Calculated properties

compound  symmetry  system  lab value  method  result
AuSnSb  P3m1  -  -  PBEsol  elastic modulus C13 59.44 GPa; elastic modulus C33 91.85 GPa; elastic modulus C44 37.11 GPa; VRH Poisson's ratio 0.372; speed of sound (longitudinal, polycrystalline) 3.003 km/s; polycrystalline transverse sound velocity 1.357 km/s
tetragonal FeCeGe3  No. 107  -1% [001] uniaxial strain  -  CHGNet 0.3.0 (machine-learned potential)  total energy per atom referenced to zero strain 0.274 meV/atom; uniaxial stress (tension positive) -0.458 GPa
Hf5Ga2C3  R-3m  at 12 GPa  -  HSE06  average volume per atom 15 A^3/atom
chalcopyrite GaCuTe2  No. 122  -  a = 6.013, c = 11.92 Å (chalcopyrite), density = 5.99 g/cm³ (chalcopyrite)  HSE06  lattice parameter a 6.063 Å; c lattice constant 12.03 Å; density ρ 5.834 g/cm^3; nearest-neighbor distance averaged over all atoms 2.607 Å; d_min(Te–first shell) 2.595 Å; longest center-to-vertex distance in the Te coordination polyhedron 2.642 Å
rhombohedral Zn3HgCdS5  No. 160  -  -  PET-OMAD-S (machine-learned potential)  bulk modulus 67 GPa
monoclinic InY5N6  No. 10  +0.8% isotropic strain within the (010) plane  -  GW (G0W0 from r2SCAN)  theoretical minimum direct band gap 1.309 eV
tetragonal GeS2  No. 137  -  GeS2 (phase not stated): band gap = 3.4 eV  DD-PBE0  theoretical energy band gap 2.4 eV
VCu  P4/mmm  -  -  HSE06  theoretical energy band gap 0.0 eV
trigonal AlB7N8  No. 156  +0.5% isotropic strain within the (0001) plane  -  r2SCAN  theoretical minimum direct band gap 5.316 eV
monoclinic Au3Li2CsBr6  No. 12  -  -  PBEsol  average volume per atom 32 A^3/atom
hexagonal AlRbPH  No. 186  -  -  B3LYP+SOC  bulk modulus 39 GPa
CuPt-ordered Ga2AsSb  -  -  -  r2SCAN  density ρ 5.401 g/cm^3; nearest-neighbor distance averaged over all atoms 2.509 Å; lattice parameter a 4.180 Å; c lattice constant 20.49 Å; mean Ga-site bond distance (CN = 4) 2.561 Å